r2SCAN with semicore states run on amorphous ternary oxide containing indium and gallium in a mole ratio of 1 to 2, O atom (bonded to 2 In and 2 Ga at 1.96 to 2.42 Å), defect-free, quenched sample 8 (remark: such values missed their lab check; a learned potential made the glass) finished: quadrupole coupling C_Q of ¹⁷O = 2.97 MHz
rev-vdW-DF2 run on CH3N(CH3)CH2CHCH2/NiSi(010) (Ni/Si-terminated, axis convention b < a < c) finished: shortest bond from adsorbate C to surface Si = 1.95 Å, shortest bond from adsorbate N to surface Si = 2.09 Å, longest C-C bond length within the adsorbate = 1.55 Å, longest C-N bond length within the adsorbate = 1.51 Å
optB88-vdW on rev-vdW-DF2 geometries run on adsorbate-free AlN(10-10), ordered monolayer of the phosphonic acid C7H9O3P (R-PO(OH)2 → RPO3H* + H*, R = benzyl, H* on a surface anion), 3.24 molecules per nm², 1 per cell (remark: this kind of calculation missed its lab check; such changes were mostly too negative; protons moved, so the layer isn't quite the equation's product) finished: change in work function on coating (the step in the vacuum level, with no band bending) = 0.95 eV
r2SCAN + transition-state theory run on H at an interstitial site in low-density amorphous InGaZnO4, ρ = 5.53 g cm⁻³, 168-atom sample no. 8 (remark: a learned potential made the glass; the activation energy is too high, to judge by measurements) finished: log10 of the defect's diffusivity in cm²/s (at 100 °C, Fermi level at the conduction band minimum, with trapping at charge -1) = -17.8, log10 of the defect's diffusivity in cm²/s (at 200 °C, Fermi level at the conduction band minimum, with trapping at charge -1) = -14.3, log10 of the defect's diffusivity in cm²/s (at 300 °C, Fermi level at the conduction band minimum, with trapping at charge -1) = -12.0, log10 of the defect's diffusivity in cm²/s (at 400 °C, Fermi level at the conduction band minimum, with trapping at charge -1) = -10.4
r2SCAN with semicore states run on amorphous In-Ga-Zn-O (In:Ga:Zn = 1:3:2), O atom (bonded to 2 Ga and 1 Zn at 1.82 to 1.95 Å), defect-free, quenched sample 8 (remark: such values missed their lab check; a learned potential made the glass) finished: quadrupole coupling C_Q of ¹⁷O = 4.56 MHz
ωB97M-V//ωB97X-D3(BJ) run on intermediate in the gas-phase ligand-exchange reaction TaHCl4 + BH3 → TaH2Cl3 + BH2Cl, singlet, with both the old and the new bonds (remark: not checked against measurements) finished: enthalpy at 298 K relative to the separated reactants = -78.6 kJ/mol
rev-vdW-DF2 run on gaseous C19H46N3SbSi3 (SMILES CC(C)(C)[N]1[Sb]2[N](C(C)(C)C)[Si](C)(C)C([Si]1(C)C)[Si](C)(C)[N]2C(C)(C)C), from the crystal with space group P21/c, 4 formula units per primitive cell finished: dipole moment = 1.44 D, mean Sb-N bond length = 2.092 Å, mean Si-N bond length = 1.750 Å, mean Si-C bond length = 1.892 Å
r2SCAN ΔSCF on r2SCAN+rVV10 geometries run on fluorinated m-HfO2(001) with 7.6 bridging F/nm², surface Hf atom (bonded to 4 O, 2 F and H; 1.1 Å below the adsorbate-free surface's top heavy atom) beside intact adsorbed Si2H6, coverage 0.95 per nm² (remark: its lab check passed, but had no case like this; one of several forms of this termination; the surface is metastable, as it has a lower form; its calibration, in a metal, may not carry over; less sure for a transition metal in a compound) finished: core-level Hf 4f7/2 binding energy (from the vacuum level of the adsorbate-free surface, calibrated to one measured line) = 22.66 eV